hydroxylated m-HfO2(-111) with 2.3 terminal OH, 2.3 bridging OH and 2.3 H2O per nm², reaction O-H* + AlCl3 → O-AlCl2* + HCl (first ligand exchange), 1.31 nm² surface cell
functional: transition-state theory on rev-vdW-DF2//r2SCAN+rVV10
remark: r2SCAN+rVV10 missed its lab check on barriers; other bonds change too; the products lie above the transition state
decadic logarithm of the unimolecular rate constant (s⁻¹) for reaction of the adsorbed complex at 100 °C: 5.8
decadic logarithm of the unimolecular rate constant (s⁻¹) for reaction of the adsorbed complex at 200 °C: 7.3
decadic logarithm of the unimolecular rate constant (s⁻¹) for reaction of the adsorbed complex at 300 °C: 8.2
decadic logarithm of the unimolecular rate constant (s⁻¹) for reaction of the adsorbed complex at 400 °C: 8.9

otherwise clean Si(001)-2×1, strained by +3.0% in its plane, reaction SiH3* → SiH2* + H* (decomposition of an adsorbed fragment; the group's H moves to a surface Si atom that is two bonds from its site) at the two atoms of one dimer (Si-SiH3 and Si-H), 2.51 nm² cell
functional: transition-state theory on r2SCAN+rVV10
remark: this method missed its lab check on barriers; a bare dimer is flat rather than buckled in some state; a spin crossing wasn't calculated; on this stretched face a flat dimer may be lower
lg(k/s⁻¹), path start → TS, at 400 °C: 6.3
lg(k/s⁻¹), path start → TS, at 600 °C: 7.6
lg(k/s⁻¹), path start → TS, at 800 °C: 8.5
lg(k/s⁻¹), path start → TS, at 1000 °C: 9.1

β-Si3N4(0001) slab capped with 6.0 NH2/nm² and 6.0 NH/nm², etch step (*N)ZrF3 + HF(g) + H2O(g) → *NH + H2O(g) + ZrF4(g) (HF breaking the last Zr-N back bond, with H2O as the proton's relay; once the site has reacted with 2 HF; Zr in place of the reacting Si atom; the site also has a dative bond to *NH2), 1.50 nm² supercell
functional: transition-state theory on rev-vdW-DF2//r2SCAN+rVV10
remark: r2SCAN+rVV10 missed its lab check on barriers; a higher saddle may lie on the way; the products lie above the transition state
decadic logarithm of the barrier-crossing rate constant in s⁻¹ from the adsorbed state at 25 °C: -4.9
decadic logarithm of the barrier-crossing rate constant in s⁻¹ from the adsorbed state at 250 °C: 2.5
decadic logarithm of the barrier-crossing rate constant in s⁻¹ from the adsorbed state at 600 °C: 6.4

otherwise clean AlSb(110), reaction C2H5* + H* → C2H6(g) (recombinative desorption) at two top atoms that face each other across a trough (Al-C2H5 and Sb-H), 1.61 nm² cell
functional: transition-state theory on RPBE//r2SCAN+rVV10
remark: r2SCAN+rVV10 missed its lab check on barriers
log k (base 10, s⁻¹), 400 °C: 5.5
log k (base 10, s⁻¹), 550 °C: 6.8
log k (base 10, s⁻¹), 700 °C: 7.7

bare InN(11-20) surface, reaction Ga(C2H5)3(g) → Ga(C2H5)2* + C2H5* (dissociative adsorption; Ga(C2H5)2 goes to the N atom and C2H5 to the In atom) at two bonded surface atoms (bare In and bare N), surface cell area 1.40 nm²
functional: transition-state theory on RPBE//r2SCAN+rVV10
remark: r2SCAN+rVV10 missed its lab check on barriers
log k (base 10, s⁻¹) referenced to the adsorbed state, T = 400 °C: 11.8
log k (base 10, s⁻¹) referenced to the adsorbed state, T = 550 °C: 12.0
log k (base 10, s⁻¹) referenced to the adsorbed state, T = 700 °C: 12.1

(101) surface of α-cristobalite SiO2 with 4.9 Q³ silanols per nm², reaction Y-O-H* + Ti(OMe)4 → Y-O-Ti(OMe)3* + MeOH (next cycle's ligand exchange; following O-H* + YCp3 → O-Y(C5H5)2* + CpH and then O-Y(C5H5)2* + H2O → O-Y(C5H5)(OH)* + CpH and then O-Y(C5H5)(OH)* + H2O → O-Y(OH)2* + CpH; the grafted Y is bonded to three O and one OH of the surface), 1.63 nm² surface cell
functional: transition-state theory on r2SCAN+rVV10
remark: this method missed its lab check on barriers; a surface group had already gained or lost an atom, unlike in the equation; the products lie above the transition state; the reference surface relaxed to a lower form; the starting fragment isn't quite the equation's
decadic logarithm of the unimolecular rate constant (s⁻¹) for reaction of the adsorbed complex at 100 °C: 1.4
decadic logarithm of the unimolecular rate constant (s⁻¹) for reaction of the adsorbed complex at 200 °C: 3.8
decadic logarithm of the unimolecular rate constant (s⁻¹) for reaction of the adsorbed complex at 300 °C: 5.3
decadic logarithm of the unimolecular rate constant (s⁻¹) for reaction of the adsorbed complex at 400 °C: 6.4

2×1-reconstructed Ge(100) with each dimer atom terminated by one H, reaction Ge-H* + BCl3 → Ge-Cl* + BHCl2 (ligand's swap with surface hydrogen), surface cell area 1.28 nm²
functional: transition-state theory on ωB97M-V//r2SCAN+rVV10 with a CCSD(T) cluster correction
remark: not checked against measurements
log k (base 10, s⁻¹) referenced to the adsorbed state, T = 300 °C: 7.7
log k (base 10, s⁻¹) referenced to the adsorbed state, T = 400 °C: 8.4

bare (101) surface of anatase TiO2, reaction ZrCl4 → ZrCl3* + Cl* (dissociative adsorption), 1.16 nm² surface cell
functional: transition-state theory on RPBE//r2SCAN+rVV10
remark: r2SCAN+rVV10 missed its lab check on barriers; a higher saddle may lie on the way
decadic logarithm of the unimolecular rate constant (s⁻¹) for reaction of the adsorbed complex at 100 °C: 9.2
decadic logarithm of the unimolecular rate constant (s⁻¹) for reaction of the adsorbed complex at 200 °C: 10.2
decadic logarithm of the unimolecular rate constant (s⁻¹) for reaction of the adsorbed complex at 300 °C: 10.8

bare (001) face of tetragonal-phase SrTiO3, terminated by a TiO2 plane, etch step *OH + *OH → *O + H2O(g) (H2O forming from OH and a neighbouring OH; once the site has reacted with 2 HCl), surface unit cell of 1.21 nm²
functional: transition-state theory on RPBE//r2SCAN+rVV10
remark: not checked against measurements; the initial surface may have a lower form; the products lie above the transition state
base-10 logarithm of the rate constant over the barrier, in s⁻¹, at 25 °C: 1.7
base-10 logarithm of the rate constant over the barrier, in s⁻¹, at 250 °C: 6.5
base-10 logarithm of the rate constant over the barrier, in s⁻¹, at 600 °C: 9.0

hydroxylated α-phase Al2O3(0001) at 15.3 bridging OH per nm², reaction O-SiH(NMe2)2* + H2O → O-SiH(NMe2)(OH)* + HNMe2 (co-reactant's ligand exchange; following O-H* + SiH(NMe2)3 → O-SiH(NMe2)2* + HNMe2; the grafted Si is bonded to one O of the surface), 1.37 nm² surface cell
functional: transition-state theory on r2SCAN+rVV10
remark: this method missed its lab check on barriers; a higher saddle may lie on the way
decadic logarithm of the unimolecular rate constant (s⁻¹) for reaction of the adsorbed complex at 300 °C: -4.6
decadic logarithm of the unimolecular rate constant (s⁻¹) for reaction of the adsorbed complex at 400 °C: -2.1

bare GaN(0001)-2×2 surface with Ga adatoms, reaction B(C2H5)3(g) → B(C2H5)2* + C2H5* (dissociative adsorption; B(C2H5)2 goes to the Ga adatom and C2H5 to the Ga rest atom) at an adatom and the nearest rest atom (bare Ga and bare Ga), surface cell area 1.05 nm²
functional: transition-state theory on r2SCAN+rVV10
remark: this method missed its lab check on barriers
log k (base 10, s⁻¹) referenced to the adsorbed state, T = 700 °C: 9.7
log k (base 10, s⁻¹) referenced to the adsorbed state, T = 900 °C: 10.3
log k (base 10, s⁻¹) referenced to the adsorbed state, T = 1100 °C: 10.8

pristine GaP(110) surface, etch step SOCl2(g) → Cl (on 1 Ga) + SOCl (on 1 P) (SOCl2 breaking its S-Cl bond), surface unit cell of 1.25 nm²
functional: transition-state theory on r2SCAN+rVV10
remark: not checked against measurements
common logarithm of the elementary-step rate constant in s⁻¹ at 25 °C, referenced to the adsorbed state: 11.5
common logarithm of the elementary-step rate constant in s⁻¹ at 250 °C, referenced to the adsorbed state: 11.9
common logarithm of the elementary-step rate constant in s⁻¹ at 600 °C, referenced to the adsorbed state: 12.2

pristine TiN(100) surface, reaction CoCp(CO)2 → Co(C5H5)(CO)* + CO* (dissociative adsorption), surface cell area 1.16 nm²
functional: transition-state theory on rev-vdW-DF2//r2SCAN+rVV10
remark: r2SCAN+rVV10 missed its lab check on barriers; its electronic state is in doubt
log k (base 10, s⁻¹) referenced to the adsorbed state, T = 100 °C: 10.0
log k (base 10, s⁻¹) referenced to the adsorbed state, T = 200 °C: 10.8
log k (base 10, s⁻¹) referenced to the adsorbed state, T = 300 °C: 11.2
log k (base 10, s⁻¹) referenced to the adsorbed state, T = 400 °C: 11.6

amorphous HfOF2, ligand transfer F* + Sn(acac)2 → acac* + SnF(acac), which hands acac to a top Hf atom (originally bonded to 6 F), 1.39 nm² cell
functional: transition-state theory on ωB97M-V//r2SCAN+rVV10
remark: r2SCAN+rVV10 missed its lab check on barriers; a lower path may exist; one site of one small amorphous model; the products lie above the transition state
common logarithm of the elementary-step rate constant in s⁻¹ at 150 °C, referenced to the adsorbed state: 10.3
common logarithm of the elementary-step rate constant in s⁻¹ at 250 °C, referenced to the adsorbed state: 10.7
common logarithm of the elementary-step rate constant in s⁻¹ at 350 °C, referenced to the adsorbed state: 11.0

otherwise adsorbate-free β2(2×4) GaAs(001), reaction AsH2C(CH3)3(g) + CH3* → AsHC(CH3)3* + CH4(g) (exchange with a surface group; the molecule's H atom bonds to the surface group's C atom, and the rest of the molecule stays on the surface) at a surface Ga atom at the trench's edge, H* on an As next to the site, 2.55 nm² cell
functional: transition-state theory on HSE06-D3(BJ)//r2SCAN+rVV10
remark: not checked against measurements
log k (base 10, s⁻¹) referenced to the adsorbed state, T = 400 °C: 1.0
log k (base 10, s⁻¹) referenced to the adsorbed state, T = 550 °C: 3.1
log k (base 10, s⁻¹) referenced to the adsorbed state, T = 700 °C: 4.5

otherwise clean GaSb(110) surface, reaction CH3* + H* → CH4(g) (recombinative desorption) at two bonded surface atoms (Ga-CH3 and Sb-H), surface cell area 1.58 nm²
functional: transition-state theory on HSE06-D3(BJ)//r2SCAN+rVV10
remark: r2SCAN+rVV10 missed its lab check on barriers
log k (base 10, s⁻¹), 400 °C: 2.4
log k (base 10, s⁻¹), 550 °C: 4.3
log k (base 10, s⁻¹), 700 °C: 5.6

clean ZnO(10-10) (wurtzite), reaction MeOH → OMe* + H* (dissociative adsorption), surface cell area 1.34 nm²
functional: transition-state theory on RPBE//r2SCAN+rVV10
remark: r2SCAN+rVV10 missed its lab check on barriers
log k (base 10, s⁻¹) referenced to the adsorbed state, T = 100 °C: 7.1
log k (base 10, s⁻¹) referenced to the adsorbed state, T = 200 °C: 8.5
log k (base 10, s⁻¹) referenced to the adsorbed state, T = 300 °C: 9.3
log k (base 10, s⁻¹) referenced to the adsorbed state, T = 400 °C: 9.9

amorphous Si2N2O with 1.7 NH2, 3.4 OH and 3.4 NH per nm², etch step (*NH)(*O)SiF2 + HCl(g) → (*O)SiClF2···*NH2 (HCl adding across the Si-N back bond; once the site has reacted with 1 HF), at the Si that starts bonded to F at 1.58, F at 1.60, O at 1.62 and N at 1.68 Å, 1.18 nm² cell
functional: transition-state theory on rev-vdW-DF2//r2SCAN+rVV10
remark: r2SCAN+rVV10 missed its lab check on barriers; a higher saddle may lie on the way; a proton is already shared or passed in the adsorbed state; its edge-sharing tetrahedra may be unusually reactive; one patch of a glass that a learned potential made; one site of one small amorphous model; other bonds change too; the saddle covers only a later part of the step; the surface is metastable, as it has a lower form
decadic logarithm of the barrier-crossing rate constant in s⁻¹ from the adsorbed state at 25 °C: -0.5
decadic logarithm of the barrier-crossing rate constant in s⁻¹ from the adsorbed state at 250 °C: 5.1
decadic logarithm of the barrier-crossing rate constant in s⁻¹ from the adsorbed state at 600 °C: 8.1

clean, fully strained Si0.75Ge0.25(001)-2×1, lattice-matched in plane to Si (strain −1.0%), reaction N (adatom) + Si (top layer) → N (top layer) + Si (adatom) (an adatom's exchange into the top layer), surface cell area 2.36 nm²
functional: transition-state theory on rev-vdW-DF2//r2SCAN+rVV10
remark: not checked against measurements; may be too high, as neighbouring dimers tilt alike at a saddle; one random arrangement of the alloy
log k (base 10, s⁻¹), 400 °C: 8.0
log k (base 10, s⁻¹), 600 °C: 9.2
log k (base 10, s⁻¹), 800 °C: 9.9
log k (base 10, s⁻¹), 1000 °C: 10.4

otherwise clean InP(111)A-2×2, reaction Cl* + H* → HCl(g) (recombinative desorption) at two bonded surface atoms (In-Cl and P-H), 1.80 nm² cell
functional: transition-state theory on HSE06-D3(BJ)//r2SCAN+rVV10
remark: r2SCAN+rVV10 missed its lab check on barriers; the products lie above the transition state
log k (base 10, s⁻¹), 400 °C: 4.1
log k (base 10, s⁻¹), 550 °C: 5.7
log k (base 10, s⁻¹), 700 °C: 6.9

otherwise clean InSb(110) surface, reaction H* + H* → H2(g) (recombinative desorption) at two bonded surface atoms (In-H and Sb-H), surface cell area 1.80 nm²
functional: transition-state theory on rev-vdW-DF2//r2SCAN+rVV10
remark: r2SCAN+rVV10 missed its lab check on barriers
log k (base 10, s⁻¹), 300 °C: 4.6
log k (base 10, s⁻¹), 400 °C: 5.8
log k (base 10, s⁻¹), 500 °C: 6.8

hydroxylated rutile SnO2(110), with 4.7 terminal OH and 4.7 bridging OH per nm², reaction O-H* + O-SnMe3* → (O)2SnMe2* + CH4 (later ligand exchange; following O-H* + SnMe4 → O-SnMe3* + CH4; the grafted Sn is bonded to one O of the surface), 1.29 nm² cell
functional: transition-state theory on rev-vdW-DF2//r2SCAN+rVV10
remark: r2SCAN+rVV10 missed its lab check on barriers; sensitive to the slab's thickness
log k (base 10, s⁻¹), 100 °C: -1.1
log k (base 10, s⁻¹), 200 °C: 1.7
log k (base 10, s⁻¹), 300 °C: 3.6
log k (base 10, s⁻¹), 400 °C: 4.9

clean Ge(001)-2x1, reaction SnH4(g) → SnH3* + H* (dissociative adsorption; SnH3 goes to the Sn atom and H to the Ge atom) at the two atoms of one dimer (bare Ge and bare Sn), surface cell area 2.56 nm²
functional: transition-state theory on r2SCAN+rVV10
remark: this method missed its lab check on barriers; one fragment hasn't reached its own site
log k (base 10, s⁻¹) referenced to the adsorbed state, T = 300 °C: 10.6
log k (base 10, s⁻¹) referenced to the adsorbed state, T = 400 °C: 10.9
log k (base 10, s⁻¹) referenced to the adsorbed state, T = 500 °C: 11.0

fluorinated C-type In2O3(111), 10.1 F per nm², etch step *InF3 + *O + HF(g) + H2O(g) → *InF3-F + *O-H + H2O(g) (HF splitting its H-F bond over InF3 and O, with H2O as the proton's relay), at a site with one In that starts bonded to O at 2.09, O at 2.17, O at 2.29, F at 2.11, F at 2.16 and F at 2.24 Å, 1.78 nm² cell
functional: transition-state theory on r2SCAN+rVV10
remark: not checked against measurements; a higher saddle may lie on the way; a lower path may exist; a surface atom is also pulled from its site; the products lie above the transition state; the surface has many forms, and lower ones may exist
decadic logarithm of the barrier-crossing rate constant in s⁻¹ from the adsorbed state at 25 °C: -7.9
decadic logarithm of the barrier-crossing rate constant in s⁻¹ from the adsorbed state at 250 °C: 1.1
decadic logarithm of the barrier-crossing rate constant in s⁻¹ from the adsorbed state at 600 °C: 5.9